Si (Fd-3m), interstitial He at the extrinsic stacking fault on (111), defect charge 0, most favorable bulk site taken as zero by HSE06 on r2SCAN geometries (VASP) (remark: not checked against measurements) → relative energy of the site adjacent to 4 silicon atoms at a distance of 0.4 Å from the middle of the fault 0.023 eV, relative energy of the site adjacent to 6 silicon atoms at a distance of 3.1 Å from the middle of the fault -0.318 eV
SiH2N(CH3)2* → N(CH3)2* + SiH2* on Si-terminated NbSi2(10-12) by rev-vdW-DF2 (remark: not checked against measurements) → ΔEr (each adsorbed species calculated separately) -0.23 eV
free pair of neutral chlorine and niobium atoms, lowest-lying state found, measured from the free-atom dissociation limit by scalar-relativistic r2SCAN (remark: not checked against measurements) → potential energy of interaction with the atoms 2 Å apart -3.610 eV
PhEt adsorbed on bare Cu(111), associative (non-dissociative) adsorption at 0.67 nm⁻² by vdW-DF2 (remark: the same calculation in r2SCAN+rVV10 missed its lab check) → adsorbate binding energy Eb (more negative = stronger binding) -0.55 eV
amorphous In-Ga-Zn oxide (In:Ga:Zn = 4:2:3), Ga atom (bonded to 5 O; 3.36 Å from the defect) at an O vacancy holding one H (charge -1; as H on metal; the missing O was bonded to 3 In and 1 Zn; nearest metals In at 2.2 Å, In at 2.2 Å, Zn at 2.3 Å, In at 2.3 Å and Ga at 3.2 Å) by r2SCAN (remark: not checked against measurements; a learned potential made the glass; it may ionize in a larger cell; metals trap two of the electrons, and in HSE06 such forms are almost never as stable as charge +1; without the cell's charged background, about 0.2 eV higher per unit of positive charge; with the core hole its sign may differ) → initial-state chemical shift of the Ga 1s binding energy from its mean in the defect-free film 0.41 eV, Ga 1s binding energy shift in the initial-state approximation, relative to the same atom without the defect 0.23 eV
Si(nPr)Cl3 adsorbed on W(110), with half a layer of O in threefold hollows (2×1), associative (non-dissociative) adsorption at 0.88 nm⁻² by rev-vdW-DF2 (remark: not checked against measurements; at best metastable, as a reacted form is lower in r2SCAN+rVV10) → adsorbate binding energy Eb (more negative = stronger binding) -0.65 eV
Cl atom loss from gaseous HfH2Cl to form HfH2 by CCSD(T)//ωB97X-D3(BJ) (remark: not checked against measurements) → 0 K bond dissociation energy 5.38 eV
an O vacancy with added S near the interface of amorphous SiO2 on amorphous InGaZnO4, 1.3 Å into the amorphous InGaZnO4 from interface 1 by HSE06 (remark: one site in one model) → total spin moment in charge state +3 1 μB, nearest-neighbor distance of the S atom, to O, charge state +3 1.558 Å, Q(S) from IAO analysis, charge state +3 0.54 e, largest atomic Hirshfeld spin population, on S, charge state +3 0.65 μB
amorphous In2O3, In atom (bonded to 6 O at 2.07 to 2.28 Å), defect-free, quenched sample 4 by r2SCAN (remark: such values missed their lab check, which had only other elements; a learned potential made the glass) → ¹¹⁵In nuclear quadrupole coupling constant (C_Q) -192 MHz, asymmetry parameter η of the electric field gradient tensor 0.61
amorphous multicomponent oxide with In, Ga and Zn cations in a mole ratio of 1:2:1, O atom (bonded to 1 In and 3 Ga at 1.87 to 2.18 Å), pristine structure from quench run 2 by r2SCAN with semicore states (remark: such values missed their lab check; a learned potential made the glass) → ¹⁷O C_Q -3.21 MHz
the reaction BH* → B* + H* on Mo(321) by harmonic transition-state theory on RPBE//rev-vdW-DF2 → log₁₀ of the forward rate constant kf (s⁻¹) at 200 °C 9.5, log₁₀ of the forward rate constant kf (s⁻¹) at 300 °C 10.1, log₁₀ of the forward rate constant kf (s⁻¹) at 400 °C 10.6, lg(k_rev/s⁻¹) at 300 °C, site-normalised, unit coverages 9.4
GaAs (F-43m), antiphase boundary on (110), offset in-plane from the ideal structure, fixed normal stress giving 3% compressive strain along the normal, incl. work against it by LDA on r2SCAN geometries (remark: not checked against measurements) → planar fault energy 450 mJ/m²
gaseous GeCl2(PH3), name: dichloro(phosphine)germanium by B2GP-PLYP-D3(BJ)//ωB97X-D3(BJ) (remark: not checked against measurements) → ionization energy without geometry relaxation 9.19 eV, first adiabatic ionization energy 8.55 eV, adiabatic electron affinity (optimised anion fragmented but still loosely held together) 1.15 eV, VDE of the anionic complex of weakly interacting fragments 1.75 eV
gas-phase reaction Al(CH3)2Cp → Al(CH3) + cyclo[CH(CH3)CHCHCHCH] by ωB97M(2)//PBE0-D3(BJ) (remark: not checked against measurements) → enthalpy change for the reaction at 298 K 223.5 kJ mol⁻¹
elementary step *SiCl3OC(CH3)(CHC(CH3)(O)) → *acac + *SiCl3 over RuSi(110) (CsCl-type, Ru/Si-terminated), acac: acetylacetonate by optB88-vdW//rev-vdW-DF2 (remark: not checked against measurements; a lower, chelated state may have been missed) → ΔEr (each adsorbed species calculated separately) -0.57 eV
Y,Sc-codoped m-Hf0.5Zr0.5O2 (P21/c), 6.25% Y and 6.25% Sc per cation site, compensating V_O on 3.12% of O sites, σ = 0, single SQS configuration, Hf14Zr14Y2Sc2O62 by r2SCAN+rVV10 → lattice angle β 99.5 °, unit-cell volume per cation site 35.14 Å^3
gas-phase oxidative addition WCp2 + CH3OH → WH(CH3O)Cp2 by PBE0-D3(BJ)//ωB97X-D3(BJ) (remark: the same calculation in ωB97M-V missed its lab check on activation energies; strong spin-orbit coupling is left out) → TS enthalpy relative to isolated reactants (triplet surface, T = 298 K) 102.7 kJ mol⁻¹
a-InGaZnO4 cooled at a rate of 270 × 10¹² K/s, Zn atom (neighbours O at 1.86, 1.90 and 2.00 Å; nearest metal Ga at 3.03 Å; 2.63 Å from the defect) at interstitial H (charge +1; as a hydroxyl; nearest metals Zn at 2.4 Å, Zn at 2.6 Å, In at 2.7 Å, Ga at 3.0 Å and In at 3.0 Å) by LAK ΔSCF on r2SCAN geometries (remark: not checked against measurements; a learned potential made the glass; includes a lasting rearrangement of the glass; without the cell's charged background, about 0.2 eV higher per unit of positive charge) → ΔBE(Zn 2p) relative to the Zn mean in the defect-free film 0.41 eV
the reaction Ni(CH3N(CH2)CH2CH(CH3)O)(dmap)* → Ni(dmap)* + CH3N(CH2)CH2CH(CH3)O* on Ni-terminated δ-Ni2Si(100) (axes b < a < c), dmap: 1-dimethylamino-2-propoxide by RPBE//rev-vdW-DF2 (remark: the saddle has no imaginary mode on a rigid slab) → forward activation barrier from the adsorbed reactant 0.45 eV
t-phase ZrO2 (P42/nmc) doped with 3.12% Gd (cation-site basis) and 1.56% F (anion-site basis), σ = 0, single SQS configuration, Zr31GdO63F by PBEsol (remark: the same calculation in r2SCAN+rVV10 missed its lab check) → total energy difference with respect to the polar Pca2_1 polymorph 26.8 meV per formula unit
m-ZrO2, Ga_Zr by r2SCAN with HSE06 band edges (remark: a further charge may be stable; this method missed its lab check) → highest thermodynamically stable charge state 1 e, q_min (lowest stable charge state) -1 e
AlSb, Ta_Al by r2SCAN+rVV10 with HSE06 band edges (remark: such peaks were too low in GaN) → luminescence band maximum for radiative capture of an electron by the defect with charge +1 1.20 eV
amorphous In-Ga-Zn oxide (In:Ga:Zn = 1:3:6), O atom (bonded to 2 In and 2 Zn; 3.18 Å from the defect) at interstitial H (charge -1; as a hydroxyl; nearest metals Zn at 2.4 Å, Zn at 2.4 Å, Zn at 2.6 Å, Zn at 2.7 Å and In at 2.7 Å) by r2SCAN (remark: such values missed their lab check; a learned potential made the glass; it may ionize in a larger cell; metals trap two of the electrons, and in HSE06 such forms are almost never as stable as charge +1) → ¹⁷O C_Q 1.19 MHz, asymmetry parameter η of the electric field gradient tensor 0.44
wz-CoO(0001) with 5.7 bridging OH nm⁻², as a model of the native oxide on cobalt, reaction OH* + BuSH → SBu* + H2O (BuSH = butanethiol), cell footprint 1.40 nm², gas pressure set to 10 Pa by transition-state theory on optB88-vdW//r2SCAN+rVV10 (remark: not checked against measurements; this method nearly closes the oxide's gap) → −kB d ln k_des/d(1/T) of the gaseous product at 250 °C 0.58 eV, log10(k_des/s⁻¹) of the gaseous product at 250 °C 10.5
free pair of neutral nitrogen and silicon atoms, lowest-lying state found, measured from the free-atom dissociation limit by scalar-relativistic CCSD(T) (remark: not checked against measurements; the basis may hold a barely bound electron too tightly) → potential energy of interaction with the atoms 0.15 Å apart 3889.1 eV
Al7ScN8 (Cm), C_i, atomically ordered alloy by HSE06 (remark: a lower state may be missing; the host's gap may be too narrow; this method missed its lab check) → (+/0) donor level above the valence band 2.81 eV, (+/0) donor level below the conduction band 2.57 eV, (0/−) acceptor level above the valence band 3.49 eV, (0/−) acceptor level below the conduction band 1.89 eV, (−/2−) double acceptor level above the valence band 4.03 eV, (−/2−) double acceptor level below the conduction band 1.35 eV
alpha-GeSe, Li_Ge by HSE06 + a hydrogenic model with r2SCAN's band mass (remark: not checked against measurements) → (0/−) acceptor level above the valence band 0.04 eV, (0/−) acceptor level below the conduction band 1.31 eV
polar orthorhombic (Pca21) ZrO2 with Nb on 12.5% of the cation sites and N on 6.25% of the anion sites, stress-free, one quasi-random Zr28Nb4O60N4 cell, single domain, axis 1 the long one and 3 along the polarization as counted from fluorite by HSE06 (remark: not checked against measurements) → e33 -1.39 C m⁻², e31 -2.64 C m⁻², e32 -2.11 C m⁻², e15 -0.46 C m⁻², e24 0.77 C m⁻²
the aqueous equilibrium [Co(H2O)6]²⁺ + C4H5NO4²⁻ ⇌ [Co(C4H5NO4)(H2O)3] + 3 H2O, ligand, in any protonation state: iminodiacetate by r2SCAN-D4/SMD//B3LYP-D4 with no outer waters (remark: the same calculation in ωB97M-V/SMD missed its lab check; the method's mean absolute error on like measurements is 8.8 log units) → log₁₀ K_bind (25 °C) 21.2
homogeneous gas reaction ZrF4 + SiH3 → ZrF3 + SiH3F (abstraction route) by PW6B95-D3(BJ)//ωB97X-D3(BJ) (remark: the same calculation in ωB97M-V missed its lab check on transition metals' reaction enthalpies) → molar reaction enthalpy ΔrH at T = 298 K 22.3 kJ mol⁻¹
gas-phase ion-pair formation e⁻ + SbCl2(OMe) → SbCl(OMe)⁺ + Cl⁻ + e⁻ by B2GP-PLYP-D3(BJ)//ωB97X-D3(BJ) (remark: not checked against measurements) → Eth (thermochemical, 0 K) 7.54 eV
gaseous V(OH)2, name: dihydroxovanadium by ωB97M-V//ωB97X-D3(BJ) → ΔE_relax (cation, neutral geometry → cation geometry) -0.21 eV